Calculated properties

## Ca5N2SeS (No. 8)
vdW-DF3-opt2 results
energy of mixing from Ca5N2Se2 and Ca5N2S2 in the C2/m structure: 2.538 meV/atom

## Ca10N4Se3S (No. 1)
r²SCAN+D4 results
energy of mixing from Ca5N2Se2 and Ca5N2S2 in the C2/m structure: 1.247 meV/atom